## Li4Rh7As6 (Im-3m)
DFT-PBE results
D_calc: 7.71 g/cm3
cohesive energy of the solid: 4.38 eV per atom
Fermi-level density of states: 0.31 per eV per atom

## PtNiSi (P-62m), spin-paired calculation
DFT-r2SCAN results
D_calc: 11.91 g/cm3
cohesive energy of the solid: 5.57 eV per atom
Fermi-level density of states: 0.205 per eV per atom

## MoO(PO4) (P4/n)
r2SCAN+rVV10 results
D_calc: 4.32 g/cm3
formation energy ΔEcp relative to the most competing phases: -29 meV atom⁻¹
cohesive energy of the solid: 5.67 eV per atom
measured: density = 4.19 g/cm³ (single crystal, X-ray density, X-ray diffraction)

## half-Heusler HfPtGe (F-43m)
DFT-PBE results
D_calc: 12.55 g/cm3
cohesive energy of the solid: 6.18 eV per atom

## GaLi3As2 (I-42d)
DFT-r2SCAN results
D_calc: 3.72 g/cm3
formation energy ΔEcp relative to the most competing phases: -29 meV atom⁻¹
cohesive energy of the solid: 2.95 eV per atom

## AuCsI2Cl (I4/mmm)
DFT-PBE results
D_calc: 5.00 g/cm3
formation energy ΔEcp relative to the most competing phases: -2 meV atom⁻¹
cohesive energy of the solid: 2.42 eV per atom

## AuRbTeO6 (Imma)
DFT-r2SCAN results
D_calc: 6.46 g/cm3
cohesive energy of the solid: 3.41 eV per atom

## Pr2Co2Al (Immm)
DFT-PBE results
D_calc: 6.97 g/cm3
formation energy ΔEcp relative to the most competing phases: 61 meV atom⁻¹
Fermi-level density of states: 0.84 per eV per atom

## Ta2Mg3B10 (P6/mmm)
DFT-PBE results
D_calc: 6.34 g/cm3
formation energy ΔEcp relative to the most competing phases: -61 meV atom⁻¹
cohesive energy of the solid: 5.95 eV per atom
Fermi-level density of states: 0.23 per eV per atom

## Fe2HoBaO5 (P4/mmm)
DFT-PBE results
D_calc: 7.12 g/cm3
formation energy ΔEcp relative to the most competing phases: 88 meV atom⁻¹
Fermi-level density of states: 0.58 per eV per atom

## B2 AgSc (Pm-3m)
DFT-r2SCAN results
D_calc: 6.37 g/cm3
formation energy ΔEcp relative to the most competing phases: -23 meV atom⁻¹
cohesive energy of the solid: 3.71 eV per atom
Fermi-level density of states: 0.68 per eV per atom

## K5Na3Pt4As8 (Amm2)
r2SCAN+rVV10 results
D_calc: 6.24 g/cm3
formation energy ΔEcp relative to the most competing phases: 56 meV atom⁻¹
cohesive energy of the solid: 3.40 eV per atom
Fermi-level density of states: 0.14 per eV per atom

## V7K4SbO20 (Pc)
r2SCAN+U results
D_calc: 3.30 g/cm3
formation energy ΔEcp relative to the most competing phases: 22 meV atom⁻¹

## K3O(N3) (P4/mbm)
r2SCAN+rVV10 results
D_calc: 2.15 g/cm3
formation energy ΔEcp relative to the most competing phases: 38 meV atom⁻¹
cohesive energy of the solid: 3.48 eV per atom

## ordered Rb0.4K1.6O (I4/m)
DFT-r2SCAN results
D_calc: 2.79 g/cm3
formation energy ΔEcp relative to the most competing phases: 5 meV atom⁻¹
cohesive energy of the solid: 2.64 eV per atom

## Sr3CaMn2O8H2 (P1)
r2SCAN+rVV10 results
D_calc: 4.70 g/cm3
formation energy ΔEcp relative to the most competing phases: 48 meV atom⁻¹
cohesive energy of the solid: 5.16 eV per atom

## CaCoGaSi (Cmcm)
DFT-r2SCAN results
D_calc: 4.76 g/cm3
formation energy ΔEcp relative to the most competing phases: 66 meV atom⁻¹
cohesive energy of the solid: 4.08 eV per atom
Fermi-level density of states: 0.40 per eV per atom

## elpasolite Cs2NaLaBr6 (Fm-3m)
r2SCAN+rVV10 results
D_calc: 4.00 g/cm3
formation energy ΔEcp relative to the most competing phases: 24 meV atom⁻¹
cohesive energy of the solid: 3.69 eV per atom
measured: Cs2NaLaBr6 (elpasolite): density = 3.93 g/cm³ (single crystal, Ce-doped)

## Mn4Si3S (R3)
DFT-PBE results
D_calc: 6.07 g/cm3
formation energy ΔEcp relative to the most competing phases: 145 meV atom⁻¹
cohesive energy of the solid: 4.39 eV per atom
Fermi-level density of states: 0.63 per eV per atom

## OsNbTiB2 (Pnnm)
DFT-r2SCAN results
D_calc: 10.18 g/cm3
cohesive energy of the solid: 7.14 eV per atom
Fermi-level density of states: 0.30 per eV per atom

## GaIn3Zr5 (P63/mcm)
DFT-r2SCAN results
D_calc: 7.40 g/cm3
formation energy ΔEcp relative to the most competing phases: -9 meV atom⁻¹
cohesive energy of the solid: 4.76 eV per atom
Fermi-level density of states: 0.79 per eV per atom

## Ag7Cr2F9 (P-3)
DFT-r2SCAN results
D_calc: 6.39 g/cm3
formation energy ΔEcp relative to the most competing phases: 73 meV atom⁻¹
cohesive energy of the solid: 3.67 eV per atom
Fermi-level density of states: 0.06 per eV per atom

## enargite-type copper thiophosphate
r2SCAN+D3 results
D_calc: 4.32 g/cm3
formation energy ΔEcp relative to the most competing phases: -86 meV atom⁻¹

## MnBiSe2Br (C2/m)
r2SCAN+rVV10 results
D_calc: 6.50 g/cm3
formation energy ΔEcp relative to the most competing phases: -10 meV atom⁻¹
cohesive energy of the solid: 3.36 eV per atom